Computed values

Formula & Case & Method & Shortest Bi-Cu distance from the solute [Å] & Bader charge of the Bi solute [e] & Voronoi volume of the Bi solute [Å³] \\
\hline
Bi at the Σ13 (320) symmetric tilt grain boundary about [001] in fcc Cu & lowest-energy site, one solute atom per 0.69 nm² & r²SCAN & 2.75 & 0.18 & 15.6 \\